We ran r2SCAN molecular dynamics on the recoil ejection of Al(OH) from the surface of AlN (10-10) bearing one OH on every topmost Al atom and one H on every topmost N atom (15.55 eV center-of-mass recoil of Al(OH) along the outward normal, with its Al atom 2.16 Å below the highest atom and 3 Al-N bonds to the substrate, cell area 0.93 nm², T = 0 K, one trajectory) and found that its outward z-displacement of Al(OH) at time 79.76 fs is 3.51 Å and its outward z-displacement of Al(OH) at time 104.53 fs is 4.01 Å.